We ran PBEsol on the (010) facet of RbSb [P2_1/c] (film thickness 14.3 Å) and found that its surface energy is 0.35 J/m². When a sheet of BrHHfS [R3m] (2L) is calculated with rev-vdW-DF2 (remark: doubtful: the result may have an error that comes from the set-up or the analysis), the electron effective mass is 2.54 electron masses. When Hf2ZrPt3Al3 [Amm2] is calculated with PBEsol+SOC, the bulk modulus is 173 GPa. We ran TM on a neutral Ge antisite on the Au site (4-fold site) in Au3Ge4La2Mn [P-4m2] (30-site supercell, all Δμ = 0 relative to the elemental phases) (remark: doubtful: it includes the strain energy of another functional's geometry) and found that its formation energy is 1.00 eV. We ran rVV10 on Pb incorporated on the Ge sublattice in GeSb4Se4 [P-3m1] (1/4 substitution) and found that its substitution energy is -0.55 eV. We ran r2SCAN on Ag5Al6Au3 [Amm2] (remark: doubtful: the cell and its end members may not have kept one structure) and found that its energy of mixing from Au4Al3 and Ag4Al3 in the I4/mmm structure is -3.586 meV/atom. When Cu2La3Ni7 [C2/m] is calculated with r2SCAN, the volume is 15.3 Å³ per atom. When Ga2MgPd4Sc [R-3m] is calculated with rev-vdW-DF2, the density of states within about 0.4 eV of the Fermi level is 0.444 states/eV per atom. When a sheet of H2P2ZrO6 is calculated with r2SCAN, the electron affinity is 1.98 eV. When P incorporated on the Bi sublattice in BiCa2OSbSr2 [I4mm] (1/5 substitution) is calculated with HSE06, the lattice constant a is 4.779 Å, the lattice constant c is 16.98 Å, the mean distance from the doped site to its 9 nearest neighbours is 3.259 Å and the change in volume per atom is -1.961 %. When a neutral O vacancy (next to 2 Si) in HfGeSi2O8 [Immm] (36-atom cell, from the pure elements) is calculated with HSE06 (remark: doubtful), the formation energy is 6.27 eV. When the (10-11) facet of CaO3Ti [R-3] (film thickness 13.1 Å) is calculated with LDA (remark: doubtful: it includes the strain energy of another functional's geometry), the surface energy is 1.25 J/m². When AgIn2PSe2 [I-4m2] is calculated with PBEsol, the elastic constant C44 is 23.34 GPa, the Poisson's ratio (Hill average) is 0.357, the longitudinal speed of sound in a polycrystal is 3.878 km/s, the transverse speed of sound in a polycrystal is 1.831 km/s and the elastic Debye temperature is 205.3 K. We ran PET-MAD-S 1.6 (machine-learned potential) on a neutral Mo vacancy defect (next to 5 Ge and 5 Si) in Ge4Mo3Si2 [C2/m] (27-site supercell, all Δμ = 0 relative to the elemental phases) and found that its formation energy is 3.41 eV. When Ag5MgPd6 [Cmmm] is calculated with PET-MAD-S 1.6 (machine-learned potential) (remark: without LO-TO splitting), the highest zone-center phonon is 238 cm⁻¹. We ran BLYP on the (10-10) facet of Ni3Ti7 [P6_3mc] (film thickness 13.5 Å) (remark: doubtful: it includes the strain energy of another functional's geometry) and found that its surface energy is 1.63 J/m².